Calculated properties

Y4AsPSe3 (No. 187) by PBEsol -> Voigt–Reuss–Hill shear modulus 15.08 GPa, E_Hill 41.71 GPa, elastic constant C11 93.87 GPa, elastic constant C12 52.81 GPa, elastic constant C13 33.78 GPa, elastic constant C33 107.3 GPa
Fe3CoB2(110) surface (No. 42), 5.3 Å film by r2SCAN -> density of states within about 0.2 eV of the Fermi energy 0.492 states/eV per atom, spin polarisation near the Fermi level -47.88 %, largest local magnetic moment (spin contribution) 2.746 Bohr magnetons
Pt3NiS4 (Pmmm) by SevenNet-0 (machine-learned potential) (remark: without LO-TO splitting) -> highest phonon wavenumber at q = 0 (without LO–TO splitting) 412 1/cm
ZrO2 (P42/nmc), (100) surface, 9.0 Å film by PBEsol -> VBM depth below vacuum 5.13 eV